{"formula": "TaTiAl2", "sg": "I4/mmm", "xc": "PBEsol", "frequency of the lowest Γ-point optical mode (negative values denote imaginary frequencies) [cm^-1]": 134.7}
{"formula": "dhcp Al", "sg": "P63/mmc", "measured": "Al (cubic, Fm-3m): density 2.7 g/cm³ (293 K)", "xc": "PBE", "a [Å]": 2.850, "lattice parameter c [Å]": 9.404, "ρ [g/cm^3]": 2.709, "mean nearest-neighbour (NN) spacing [Å]": 2.850, "smallest first-neighbour distance of aluminum [Å]": 2.850, "longest Al bond length in the first coordination shell [Å]": 2.870}
{"formula": "ordered Sn0.25Si0.75O2", "sg": "C2", "case": "at p = 9 GPa", "xc": "optB88-vdW", "theoretical energy band gap [eV]": 3.25}
{"formula": "Ca3In3CdPb", "sg": "R-3m", "xc": "PBEsol", "ΔHf [eV atom⁻¹]": -0.25}
{"formula": "ordered Sn0.5Si0.5O2", "sg": "C2", "xc": "PBE", "remark": "doubtful", "ΔHf [eV atom⁻¹]": -1.98}
{"formula": "Rh3PtNi2Al6", "sg": "P4mm", "case": "-0.75% biaxial strain in the (001) plane", "xc": "PBEsol", "average volume per atom [Å³ per atom]": 12.9}
{"formula": "InGaSeTe", "sg": "R3m", "xc": "RPBE+D3", "hole effective mass (harmonic mean over directions) [mₑ]": 0.154}
{"formula": "ordered WS1.25Se0.75", "sg": "P3m1", "xc": "HSE06@PBE", "theoretical energy band gap [eV]": 1.10}